Q: What does r2SCAN give for nickel cobalt oxide (Ni2Co3O8) (Imm2, orthorhombic)?
A: The shear elastic modulus is 76 GPa and the Young's modulus (Y) is 200 GPa.

Task: estimate the r2SCAN result for Ag3CuS2 (I41/a).
Answer: shear elastic modulus 10 GPa and Young's modulus (Y) 28 GPa

Q: What does r2SCAN give for Sr-gehlenite (Al2Sr2SiO7) (Cmm2, orthorhombic)?
A: The shear elastic modulus is 55 GPa and the Young's modulus (Y) is 140 GPa.

Task: estimate the r2SCAN+rVV10 result for VIn15Se16S8 (Cm, monoclinic).
Answer: shear elastic modulus 7 GPa and Young's modulus (Y) 20 GPa

Q: What does r2SCAN give for alpha-SrCN2 (Pnma)?
A: The shear elastic modulus is 17 GPa and the Young's modulus (Y) is 47 GPa.

Q: What does r2SCAN+rVV10 give for TiV2 (I4/mmm)?
A: The shear elastic modulus is 54 GPa and the Young's modulus (Y) is 140 GPa.

Q: What does r2SCAN+rVV10 give for intermetallic CrNi5 (C2/m, monoclinic)?
A: The shear elastic modulus is 106 GPa and the Young's modulus (Y) is 272 GPa.

Task: estimate the r2SCAN result for IrSiTe (Pbca).
Answer: shear elastic modulus 99 GPa and Young's modulus (Y) 243 GPa